GGA-PBEsol run on In₂BP₃ (P3m1) finished: density = 4.481 g/cm³, mean distance to the nearest neighbour = 2.259 Å, lattice constant a = 3.841 Å, lattice constant c = 19.34 Å, mean distance from the B site to its 4 nearest neighbours = 2.202 Å
GGA-PBEsol run on BaZrPCl (R3m) finished: density = 5.016 g/cm³, mean distance to the nearest neighbour = 2.751 Å, lattice constant a = 3.951 Å, lattice constant c = 21.67 Å, mean distance from the Zr site to its 6 nearest neighbours = 2.712 Å
GGA-PBEsol run on SrZrCO (P3m1) finished: density = 4.616 g/cm³, mean distance to the nearest neighbour = 2.153 Å, lattice constant a = 3.781 Å, lattice constant c = 6.010 Å, mean distance from the Zr site to its 4 nearest neighbours = 2.177 Å
GGA-PBEsol run on Ru2CoRh (Pmm2) (remark: not the ground state) finished: density = 11.94 g/cm³, mean distance to the nearest neighbour = 2.571 Å, lattice constant a = 2.662 Å, lattice constant b = 4.166 Å, lattice constant c = 4.566 Å, mean distance from the Rh site to its 12 nearest neighbours = 2.618 Å
GGA-PBEsol run on Na₂SnCPO₇ (P2₁/m) finished: density = 3.208 g/cm³, mean distance to the nearest neighbour = 1.638 Å, lattice constant a = 5.307 Å, lattice constant b = 6.772 Å, lattice constant c = 9.209 Å, β of the conventional cell = 90.70 °
GGA-PBE run on Ni2InAs (Pmn21) finished: density = 8.252 g/cm³, mean distance to the nearest neighbour = 2.443 Å, lattice constant a = 3.431 Å, lattice constant b = 6.128 Å, lattice constant c = 5.879 Å, mean distance from the In site to its 8 nearest neighbours = 2.813 Å
GGA-PBEsol run on MgTe (Fm-3m) finished: density = 4.896 g/cm³, mean distance to the nearest neighbour = 2.953 Å, lattice constant a = 5.907 Å, shortest distance from Mg to another atom = 2.953 Å [measured: MgTe (wurtzite, P63mc): density = 3.86 g/cm³ (calculated (X-ray) density)]
LDA run on WMo₃N₄ (P-3m1) finished: density = 11.29 g/cm³, mean distance to the nearest neighbour = 2.131 Å, lattice constant a = 2.820 Å, lattice constant c = 22.53 Å